Task: estimate the r2SCAN + spin-orbit coupling result for holes in the valence band of TiNaKO$_{3}$ (space group C2/c, #15).
Answer: Seebeck coefficient at 600 K (doping 1e+18 per cm³) 761 μV/K, Seebeck coefficient at 600 K (doping 1e+19 per cm³) 563 μV/K, Seebeck coefficient at 600 K (doping 1e+20 per cm³) 366 μV/K and Seebeck coefficient at 600 K (doping 1e+21 per cm³) 184 μV/K

Task: estimate the r2SCAN + spin-orbit coupling result for n-type conduction in AlIn$_{2}$As$_{3}$ (space group I$\bar{4}$m2, #119).
Answer: Seebeck coefficient at 600 K (doping 1e+18 per cm³) -243 μV/K and Seebeck coefficient at 600 K (doping 1e+19 per cm³) -94 μV/K

Task: estimate the r2SCAN + spin-orbit coupling result for holes in the valence band of MgBi$_{2}$S$_{4}$ (space group C2/m, #12).
Answer: Seebeck coefficient at 600 K (doping 1e+18 per cm³) 673 μV/K, Seebeck coefficient at 600 K (doping 1e+19 per cm³) 475 μV/K, Seebeck coefficient at 600 K (doping 1e+20 per cm³) 280 μV/K and Seebeck coefficient at 600 K (doping 1e+21 per cm³) 110 μV/K

Task: estimate the r2SCAN + spin-orbit coupling result for holes in the valence band of WScN$_{3}$ (space group P2$_{1}$/m, #11).
Answer: Seebeck coefficient at 600 K (doping 1e+18 per cm³) 757 μV/K, Seebeck coefficient at 600 K (doping 1e+19 per cm³) 559 μV/K, Seebeck coefficient at 600 K (doping 1e+20 per cm³) 361 μV/K and Seebeck coefficient at 600 K (doping 1e+21 per cm³) 173 μV/K

Task: estimate the r2SCAN + spin-orbit coupling result for electrons in Ba2TiSe2S2 (space group I4/mmm) (remark: The undoped crystal's own electrons and holes change the coefficient by 10 μV/K or more up to 10¹⁹ per cm³ at 300 K, up to 10²⁰ at 600 K and up to 10²⁰ at 900 K, and the second set's often at heavier doping and lower temperature too. Those values hang on the gap, and on giving electrons and holes the same relaxation time. r2SCAN can close a real gap. HSE06 gives these bands a gap of 0.36 eV).
Answer: Seebeck coefficient at 600 K (doping 1e+18 per cm³) -49 μV/K, Seebeck coefficient at 600 K (doping 1e+19 per cm³) -58 μV/K and Seebeck coefficient at 600 K (doping 1e+20 per cm³) -84 μV/K

Task: estimate the r2SCAN + spin-orbit coupling result for n-type conduction in TiP$_{2}$S$_{6}$ (space group Fdd2, #43) (remark: The undoped crystal's own electrons and holes change the coefficient by 10 μV/K or more up to 10¹⁸ per cm³ at 900 K, and the second set's often at heavier doping and lower temperature too. Those values hang on the gap, and on giving electrons and holes the same relaxation time. r2SCAN usually makes a gap too narrow. HSE06 gives these bands a gap of 2.37 eV).
Answer: Seebeck coefficient at 600 K (doping 1e+18 per cm³) -763 μV/K, Seebeck coefficient at 600 K (doping 1e+19 per cm³) -565 μV/K, Seebeck coefficient at 600 K (doping 1e+20 per cm³) -366 μV/K and Seebeck coefficient at 600 K (doping 1e+21 per cm³) -167 μV/K

Q: What does HSE06 + spin-orbit coupling give for electrons in half-Heusler NbIrGe (space group F-43m)?
A: The Seebeck coefficient at 600 K (doping 1e+18 per cm³) is -522 μV/K, the Seebeck coefficient at 600 K (doping 1e+19 per cm³) is -326 μV/K, the Seebeck coefficient at 600 K (doping 1e+20 per cm³) is -148 μV/K and the Seebeck coefficient at 600 K (doping 1e+21 per cm³) is -59 μV/K.

Task: estimate the r2SCAN + spin-orbit coupling result for holes in inverse spinel Zn2SnO4 (space group Imma).
Answer: Seebeck coefficient at 600 K (doping 1e+18 per cm³) 774 μV/K, Seebeck coefficient at 600 K (doping 1e+19 per cm³) 576 μV/K, Seebeck coefficient at 600 K (doping 1e+20 per cm³) 378 μV/K and Seebeck coefficient at 600 K (doping 1e+21 per cm³) 176 μV/K